As measured, BeO (P63mc) has a static permittivity of 6.5 (298 K). At the r2SCAN level, wurtzite beryllia shows a total (electronic + ionic) dielectric constant of 7.3. Experiment gives ZnS (F-43m) a static permittivity of 8.3 (sphalerite, mineral). At the LDA level, zinc-blende ZnS (space group F-43m, cubic) shows a total (electronic + ionic) dielectric constant of 8.8. Experimentally, MgWO4 (P2/c) has a static permittivity of 18 (298 K, eps22 component, 5-500 kHz). At the PBE+U level, wolframite-type magnesium tungsten oxide shows a total (electronic + ionic) dielectric constant of 14.7. When B4C (R-3m) is measured, the static permittivity is 10 (rhombohedral). According to PBE+D3, rhombohedral B4C (space group R-3m) has a total (electronic + ionic) dielectric constant of 9.2.